Calculated properties

compound, symmetry, case, theory, G0W0 quasiparticle energy of the lowest unoccupied d level measured from EC (r2SCAN start) [eV]
crednerite CuMnO2, -, start: r²SCAN, spin-polarised G0W0@r²SCAN, 0.00
MgCo2Mn2O8, Imm2, start: r²SCAN, spin-polarised G0W0@r²SCAN, 0.00